DFT results

Task: estimate the r²SCAN+rVV10 result for an O atom (in C6H20HfN3O3Sn; bonded to H, Sn and Hf) of the adsorbed product of the step Sn-O-H* + Hf(NMe2)4 → Sn-O-Hf(NMe2)3* + HNMe2 (earlier: SnCl4 binds at O-H and loses Cl as HCl, then H2O replaces the grafted group's Cl with OH, releasing HCl (three times)) on low-cristobalite SiO$_2$ (101) facet terminated by single silanols at 4.9/nm² (coverage 0.61 per nm²) (remark: the product may have lower forms).
Answer: oxygen–hydrogen bond length 0.96 angstrom, oxygen–tin bond length 2.09 angstrom, oxygen–hafnium bond length 2.29 angstrom and height relative to the topmost heavy atom of the surface before adsorption 2.6 angstrom

Q: What does r²SCAN+rVV10 give for a surface O atom (bonded to H and Al, and to Hf of the adsorbate; 0.5 Å below the adsorbate-free surface's top heavy atom) beside reacted Hf(NEtMe)4 (turned into C12H33HfN4 (with H from the slab, on O)) on amorphous Al$_2$O$_3$ bearing 7.2 OH groups per square nanometer (coverage 0.45 per nm²) (remark: one small patch, and a learned potential made the glass; the surface is metastable, as it has a lower form; other products may be lower)?
A: The oxygen–hydrogen bond length is 0.97 angstrom, the oxygen–aluminum bond length is 1.92 angstrom and the oxygen–hafnium bond distance to the adsorbate is 2.18 angstrom.

Q: What does r²SCAN+rVV10 give for a surface O atom (bonded to H and Hf, and to Hf of the adsorbate; 0.1 Å above the adsorbate-free surface's top heavy atom) beside the adsorbed product of the step O-HfBr3* + H2O → O-HfBr2(OH)* + HBr (earlier: HfBr4 binds at O-H and loses Br as HBr) on hydroxylated monoclinic HfO2(-111), with 2.3 terminal OH and 2.3 bridging OH per nm² (coverage 0.76 per nm²) (remark: the product may have lower forms)?
A: The oxygen–hydrogen bond length is 0.97 angstrom, the oxygen–hafnium bond length is 2.25 angstrom and the oxygen–hafnium bond distance to the adsorbate is 2.11 angstrom.